DFT results

Crystal; Space group; Case; Theory; Remark; Surface energy per unit area [J m-2]
BaNd2CoO5; Immm; (011) surface, ending in half a plane of Ba over O; r²SCAN+U; -; 1.05
triclinic bismuth manganese vanadium oxide BiMnVO5; P-1; (100)-oriented surface, terminated by BiO over O; r²SCAN+U; -; 0.46
rhombohedral SrNi(SeO4)2; R-3; (11-212)-oriented surface, terminated by O (out of SrNiSe2O6) over O, SrNiSe2O5 (out of SrNiSe2O6) and O; r²SCAN+U; -; 0.49
K6HgSe4; P63mc; (11-20) surface, ending in K over KSe; r²SCAN+rVV10; -; 0.34
orthorhombic scandium titanium nitride ScTi2N; Cmmm; (010)-oriented surface, terminated by Ti over ScN; r2SCAN meta-GGA; -; 2.26
SrHfSb2; R-3m; (10-11) surface, ending in half a plane of Sr over Sb; r²SCAN+rVV10; -; 0.94
tetragonal BaCuSeF; P4/nmm; (102)-oriented surface, terminated by CuF over Ba; r2SCAN meta-GGA; -; 0.44
tetragonal lanthanum aluminum bromide La5Al4Br4; I4/mcm; (105)-oriented surface, terminated by Br over Br (out of AlBr), La (out of La3Al2), La, AlBr, Br, La2Al2 (out of La3Al2), Br, La, AlBr, Al (out of AlBr), La and La3Al2; r²SCAN+rVV10; -; 0.75
hexagonal lanthanum heptatantalate (LaTa7O19); P-6c2; (0001)-oriented surface, terminated by a half-occupied layer of O over O; r2SCAN meta-GGA; -; 1.72
monoclinic barium divanadate (Ba2V2O7); C2/m; (010)-oriented surface, terminated by Ba over 2 O; r2SCAN meta-GGA; -; 0.49
orthorhombic bismuth aluminum oxide Bi3AlO6; Cmc21; (010)-oriented surface, terminated by 2 O over O; r2SCAN meta-GGA; -; 0.43
monoclinic NaLaNiWO6; P21/m; (001)-oriented surface, terminated by a half-occupied layer of Na2O2 over WO2; r²SCAN+U; -; 0.75
α-dilithium oxide; -; (110)-oriented surface, terminated by Li2O over Li2O; r2SCAN meta-GGA; -; 1.09
Ba3CaRuO6; R-3c; (01-12) surface, ending in half a plane of BaCa over O; r2SCAN meta-GGA; -; 1.16
rhombohedral calcium carbodiimide (CaCN2); R-3m; (11-20)-oriented surface, terminated by CaCN2 over CaCN2; r2SCAN meta-GGA; -; 0.74
cubic indium aluminum antimonide In7AlSb8; F-43m; (100)-oriented surface, terminated by a half-occupied layer of In over 4 Sb; r²SCAN+rVV10; -; 0.69
orthorhombic Sc4SiS2; Cmcm; (100)-oriented surface, terminated by Sc4SiS2 over Sc4SiS2; r2SCAN meta-GGA; -; 1.59
Rh2Sn; Pnma; (100) surface, ending in Rh over Rh and Sn; r2SCAN meta-GGA; -; 1.62
monoclinic barium iridium oxide Ba3IrO6; C2/m; (001)-oriented surface, terminated by a half-occupied layer of Ba over O; r2SCAN meta-GGA; -; 0.80
tetragonal La-Zn-Sn compound La5Zn2Sn; I4/mcm; (001)-oriented surface, terminated by a half-occupied layer of Sn over 2 La; r2SCAN meta-GGA; -; 0.85
cavoite (CaV3O7); -; (110)-oriented surface, terminated by O over V; r²SCAN+U; -; 0.94
tetragonal palladium cadmium phosphide Pd5CdP; P4/mmm; (101)-oriented surface, terminated by a half-occupied layer of Pd over Pd and Pd; r2SCAN meta-GGA; -; 1.45
hexagonal EuAu3(CN)6·3H2O; P63/mcm; (10-10)-oriented surface, terminated by a half-occupied layer of Au over 2 H; r²SCAN+rVV10; -; 0.32
rhombohedral titanium aluminum nitride Ti2AlN; R-3m; (10-11)-oriented surface, terminated by a half-occupied layer of Al over Ti; r2SCAN meta-GGA; -; 2.14
NdB4; P4/mbm; (100) surface, ending in NdB over B; r2SCAN meta-GGA; -; 2.42
orthorhombic barium chromium oxide Ba2CrO4; Pnma; (100)-oriented surface, terminated by Ba over 3 O, Cr and BaO; r²SCAN+U; -; 0.80
TiAu; P4/mmm; (001) surface, ending in half a plane of Au over Ti; r2SCAN meta-GGA; -; 1.87
hexagonal manganese palladium germanide MnPdGe; P-62m; (10-10)-oriented surface, terminated by Mn over Ge; r2SCAN meta-GGA; -; 1.38
tetragonal Cu2BeGeS4; I-42m; (001)-oriented surface, terminated by a half-occupied layer of Cu over 2 S; r2SCAN meta-GGA; -; 0.65
monoclinic zirconium(IV) molybdate; C2/c; (11-1)-oriented surface, terminated by 2 O over O; r2SCAN meta-GGA; -; 0.62
orthorhombic calcium chromium nitride Ca3CrN3; Cmcm; (010)-oriented surface, terminated by Ca over Ca2N3; r2SCAN meta-GGA; The ionisation energy lies outside the usual range, so it may be wrong; 0.80
SbO(AsO4); P212121; (011) surface, ending in O over O, As and O; r2SCAN meta-GGA; -; 1.39